Formula & Space group & Functional & Remark & net magnetic moment μ [μ_B/atom] \\
\hline
Mg1 Mn1 Se1 Te1 & Pmm2, no. 25 & HSE06 & not the ground state & 1.25 \\